| Formula | Space group | System | Method | Remark | Formation energy E_f [eV] |
|---|---|---|---|---|---|
| Cu2ZnSnO4 | C2/m, monoclinic | neutral vacancy on the Zn sublattice, 32-atom cell, from the pure elements | PET-OMat-S+D3(BJ) (machine-learned potential) | - | 3.71 |
| ordered In0.125Al0.875N | Pm, monoclinic | neutral vacancy on the N sublattice (site 5 of 8), 32-atom cell, from the pure elements | hybrid DFT (HSE06) | doubtful: it includes the strain energy of another functional's geometry | 5.94 |
| In4GaAl3N8 | Cm | neutral Al vacancy (site 2 of 3), 32-atom cell, from the pure elements | DFT-LDA | doubtful: it includes the strain energy of another functional's geometry | 8.93 |
| LaCu2Ga3 | P6/mmm, hexagonal | neutral vacancy on the Cu sublattice, 36-atom cell, from the pure elements | hybrid DFT (HSE06) | doubtful: it includes the strain energy of another functional's geometry | 0.47 |
| CsCuSe4 | P212121, orthorhombic | neutral vacancy on the Se sublattice (next to 2 Cu and 1 Se), 48-atom cell, from the pure elements | PET-OMat-S (machine-learned potential) | - | 0.60 |
| KAg3CdC6N6 | P312, trigonal | neutral vacancy on the N sublattice, 34-atom cell, from the pure elements | hybrid DFT (HSE06) | doubtful: it includes the strain energy of another functional's geometry | 5.79 |
| In2HfSe3 | P21/m, monoclinic | neutral vacancy on the Hf sublattice, 48-atom cell, from the pure elements | DFT-LDA | doubtful: it includes the strain energy of another functional's geometry | 4.17 |
| Sr5Ge2Sb | Fmmm | neutral Sr vacancy (9-fold site), 32-atom cell, from the pure elements | DFT (PBEsol) | - | 1.82 |
| YTi2Pd9 | P4/mmm, tetragonal | neutral Y-on-Pd antisite (site 3 of 4), 24-atom cell, from the pure elements | r2SCAN+SOC | doubtful: it includes the strain energy of another functional's geometry | 2.08 |
| ordered HfS1.25Te0.75 | Pm, monoclinic | neutral vacancy on the S sublattice (site 1 of 5), 24-atom cell, from the pure elements | HSE06+D3(BJ) | doubtful: it includes the strain energy of another functional's geometry | 4.92 |
| CaAg2Si2 | I4/mmm, tetragonal | neutral O interstitial, 25-atom cell, from the pure elements | MACE-MPA-0 (machine-learned potential) | - | -3.12 |
| CaCu12 | C2/m | neutral C interstitial, 26-atom cell, Ca-rich | vdW-DF | doubtful: it includes the strain energy of another functional's geometry | 2.40 |
| La3Ir4P4 | Immm | neutral N interstitial, 33-atom cell, from the pure elements | DFT (r2SCAN) | - | 0.44 |
| Na2LiTaS4 | P-42m, tetragonal | neutral Ta-on-Li antisite, 32-atom cell, from the pure elements | vdW-DF-cx | - | 2.66 |
| Li2CaGe | Fm-3m, cubic | neutral native Li interstitial, 64-atom cell, from the pure elements | DFT (r2SCAN) | - | 2.70 |
| La8AgGa2 | P-1, triclinic | neutral native Ga interstitial, 33-atom cell, from the pure elements | PET-OMat-S (machine-learned potential) | doubtful: a label or description may not fit the structure that was computed | -0.64 |